DFT results

Within RPBE, the (001) α-Zn2BaAs2 surface (#62) (remark: on (001), next to As, Ba and Zn) is found to have a RPBE energy of H2 fragments coadsorbed on neighboring sites of -0.01 eV.
Within r2SCAN meta-GGA, Fe6Ge5 (#12) is found to have a maximum magnetic moment on an individual atom of 2.51 Bohr magnetons, a saturation magnetization of 1.02 T, an absolute value of the spin polarization at E_F of 28 % and an energy of the lowest non-ferromagnetic order relative to the ferromagnetic state of 21 meV per magnetic atom.
Mo31SnS64 (#187) was studied in r2SCAN+rVV10, where its magnetization M equals 0.00 Bohr magnetons per atom.
CuYTe2 (#10) was studied in HSE06 hybrid DFT, where its N_v*K* for holes (HSE06) equals 1.0, its HSE06 hole effective mass along the lightest direction equals 0.21 m₀, its m_h* in the heaviest direction (HSE06) equals 0.44 m₀, its min[E_VB1(k) − E_VB2(k)] for the top two valence bands near the VBM (HSE06) equals 0.04 eV, its assured valence-band Fermi surface complexity factor N_v*K* from HSE06 equals 1.0 and its assured valence-band density of states effective mass at the HSE06 level equals 0.31 m₀.
Within r2SCAN meta-GGA, Lu2H3P3O9 (#62) is found to have an enthalpy of formation of -2.39 eV per atom.
Ta4Pd (Fmmm) was studied in r2SCAN meta-GGA, where its theoretical bandgap equals 0.00 eV.
RhNi3Ca2 (#166) was studied in r2SCAN+rVV10, where its maximum magnetic moment on an individual atom equals 0.13 Bohr magnetons, its saturation magnetization equals 0.04 T and its absolute value of the spin polarization at E_F equals 17 %.
The (10-10) surface of BaSn3 (P63/mmc) was studied in r2SCAN meta-GGA, where its r2SCAN molecular adsorption energy of H2O equals -0.59 eV.
the (30-31) Rh3SrGe2 surface (#191) was studied in r2SCAN+rVV10, where its work function Φ equals 3.96 eV.
the (10-10) In2SrAs2 surface (#194) was studied in RPBE (remark: relaxed again to a volume 8% larger than its try's), where its adsorption energy of atomic carbon at the GGA-RPBE level equals 4.70 eV.
Within r2SCAN+rVV10, NbPrSrBaO6 (#2) is found to have a degree of elongation of the equilibrium particle shape of 1.03, a flatness of the minimum-surface-energy crystal shape of 1.05, a Wulff area fraction of the main facet family of 14 %, a Wulff-averaged surface energy of 1.15 J/m2, a formation energy of a 5 nm nanoparticle of -3.169 eV per atom and a degree of sphericity of the equilibrium crystal habit of 0.93.
Within r2SCAN+U, a neutral vanadium vacancy in V4O7 (tetravanadium heptoxide) (#2) (in the vanadium-rich limit) is found to have a defect formation energy of 4.15 eV.
Within band alignment in G0W0 (on r2SCAN's bands), the (102) CdBaSbF surface (#129) is found to have an ionization energy (G0W0) of 4.23 eV and an electron affinity χ of the lowest-energy surface from G_0W_0 of 3.16 eV.
Zr3NbC4 (R-3m) was studied in revTPSS, where its enthalpy of formation equals -0.92 eV per atom.
Ag2InGaO4 (P2/m) was studied in r2SCAN meta-GGA, where its modulus of rigidity equals 39 GPa and its E-modulus equals 107 GPa.
Within r2SCAN meta-GGA, In3Zr5Mg (#193) is found to have a minimum anti-site pair energy of 0.67 eV.